DFT results

AcN (space group P6₃mc, no. 186)
functional: DFT-HSE06
atomic volume: 25 Å³ per atom

CuIn2 (space group Fm-3m)
functional: DFT-r2SCAN
atomic volume: 21 Å³ per atom

Ag₃As₂Cs₂Rb (space group R3̄m, no. 166)
functional: r2SCAN+rVV10
atomic volume: 32 Å³ per atom

Au₂BrTl₂ (space group I4/mmm, no. 139)
functional: r2SCAN+rVV10
atomic volume: 27 Å³ per atom